Crystal; Space group; Theory; Elastic stiffness C11 [GPa]; Elastic stiffness C12 [GPa]; Elastic stiffness C13 [GPa]; Elastic stiffness C22 [GPa]; Elastic stiffness C23 [GPa]; Elastic stiffness C33 [GPa]
CrVMoO7; P-1, No. 2; r²SCAN+U; 150; 39.7; 90.8; 150; 47.1; 184